First-principles data

The reaction Mo(CO)5* + H2 → Mo(CO)4(H2)* + CO on amorphous Si3N4 with 4.3 NH2 and 4.3 NH per nm², carrying the product of Mo(CO)6 → Mo(CO)5* + CO (1.16 nm² cell) was studied in r2SCAN+rVV10 (remark: one patch of a glass that a learned potential made; the slab has a lower form), where its dTS(Mo–H) of the bond formed in the reaction equals 2.67 angstrom, its dTS(Mo–C) of the bond cleaved in the reaction equals 3.23 angstrom and its lower bound on the imaginary frequency of the transition state equals 153 cm^-1.

The reaction O-MoCl4* + BH3 → O-MoHCl3* + BH2Cl (ligand swap with a co-reactant; following O-H* + MoCl5 → O-MoCl4* + HCl; the grafted Mo is bonded to one O of the surface) on alpha-cristobalite SiO2 (101) surface, single silanol coverage 4.9 /nm² (1.63 nm² cell) was studied in r2SCAN+rVV10, where its transition-state interatomic distance of the Mo–H bond made in the reaction equals 1.69 angstrom, its transition-state interatomic distance of the B–Cl bond made in the reaction equals 1.78 angstrom, its d(H–B) at the TS (bond cleaved) equals 2.19 angstrom, its d(Mo–Cl) at the TS (bond cleaved) equals 2.92 angstrom and its lower bound on the imaginary frequency of the transition state equals 170 cm^-1.

The reaction MoCp2H2 → MoH(C5H5)2* + H* (MoCp2H2 = bis(cyclopentadienyl)dihydridomolybdenum) on bare Mo(110) slab (1.12 nm² cell) was studied in r2SCAN+rVV10 (remark: the saddle may be that of another motion), where its dTS(Mo–H) of the bond cleaved in the reaction equals 1.85 angstrom, its lower bound on the imaginary frequency of the transition state equals 59 cm^-1 and its zero-point energy correction to the transition-state energy relative to the separated reactants equals -0.24 eV.

The reaction Mo(cht)(CO)2* + H2 → Mo(cht)(CO)2(H2) (which leaves the surface) on amorphous Al2O3 with 7.2 OH per nm², carrying the product of Mo(cht)(CO)3 → Mo(cht)(CO)2* + CO (1.11 nm² cell) was studied in r2SCAN+rVV10 (remark: one patch of a glass that a learned potential made; the slab has a lower form), where its dTS(Mo–H) of the bond formed in the reaction equals 2.34 angstrom, its dTS(Mo–O) of the bond cleaved in the reaction equals 2.72 angstrom, its lower bound on the imaginary frequency of the transition state equals 169 cm^-1 and its zero-point energy correction to the transition-state energy relative to the separated reactants equals 0.09 eV.